Simulation summary

Mo<sub>6</sub>Cr<sub>7</sub> in R-3m
functional: MACE-MPA-0 (machine-learned potential)
frequency of the lowest Γ-point optical mode (negative values denote imaginary frequencies): 35.05 1/cm

VSnS4, sheet, on the lattice of NbSnS4
functional: DFT (PBEsol)
frequency of the lowest Γ-point optical mode (negative values denote imaginary frequencies): -181.0 1/cm

ZnSiN2 in P3m1, at 9 GPa
functional: DFT (LDA)
frequency of the lowest Γ-point optical mode (negative values denote imaginary frequencies): 163.6 1/cm

Ta<sub>2</sub>NbMoCo<sub>8</sub> in P3m1
functional: PET-OMat-S (machine-learned potential)
frequency of the lowest Γ-point optical mode (negative values denote imaginary frequencies): 54.05 1/cm

MgHfO<sub>3</sub> in R3m
functional: DFT (PBE)
frequency of the lowest Γ-point optical mode (negative values denote imaginary frequencies): -66.59 1/cm
average high-frequency dielectric constant: 3.894
isotropically averaged refractive index n(λ → ∞): 1.973
linear birefringence (e-ray index minus o-ray index): -0.041

ordered Nb<sub>0.5</sub>Ta<sub>0.5</sub>C in P4/mmm, constrained to the HfTaC<sub>2</sub> lattice
functional: DFT (r2SCAN)
frequency of the lowest Γ-point optical mode (negative values denote imaginary frequencies): 165.8 1/cm

fluorite-type NiSi<sub>2</sub>, under +1.5% shear between [001] and [110]
functional: GFN1-xTB (tight binding)
frequency of the lowest Γ-point optical mode (negative values denote imaginary frequencies): 174.2 1/cm

PbSi2N4 in I-42d
functional: PET-OMat-S (machine-learned potential)
frequency of the lowest Γ-point optical mode (negative values denote imaginary frequencies): 103.2 1/cm

Sc<sub>3</sub>SbSe<sub>3</sub>Te<sub>3</sub> in Pm
functional: r²SCAN+rVV10
frequency of the lowest Γ-point optical mode (negative values denote imaginary frequencies): 55.15 1/cm

Ge3N4 in P31c
functional: SevenNet-l3i5 (machine-learned potential)
frequency of the lowest Γ-point optical mode (negative values denote imaginary frequencies): 106.2 1/cm

Fe<sub>2</sub>Pb in P6<sub>3</sub>/mmc
functional: PET-OMat-S (machine-learned potential)
frequency of the lowest Γ-point optical mode (negative values denote imaginary frequencies): -85.52 1/cm

InP in Pa-3, constrained to the InAs lattice
functional: CHGNet 0.3.0 (machine-learned potential)
frequency of the lowest Γ-point optical mode (negative values denote imaginary frequencies): 23.39 1/cm